Simulation summary

r2SCAN gives a dilute P impurity in NiPd3Si4 in P21/m (remark: it replaces Si; with a chemical potential of 0.0 eV for the replaced atom) a heat of solution with respect to the pure elemental solute of 0.31 eV.
r²SCAN+rVV10 with HSE06 band edges predicts that interstitial H in Sb2Te3 in C2/m (in the growth that favours it most) (remark: further charges may be stable) has a formation energy ΔE_f with the Fermi level at the center of the bandgap of 1.33 eV.